Computed values

monoclinic PtNi3GeSi3 (Pm), (010) biaxial strain, ε = -1% / PET-OMat-S (machine-learned potential) / volume per atom: 13.3 Å^3/atom
GaAlP2 (P-4m2) / PW91 / volume per atom: 20.9 Å^3/atom
hexagonal TiAl (P-6m2), (11-20) biaxial strain, ε = -0.8% / r2SCAN / volume per atom: 16.4 Å^3/atom
As4S4TeSe (Imm2) / PET-MAD-S 1.6+D3(BJ) (machine-learned potential) / volume per atom: 28.0 Å^3/atom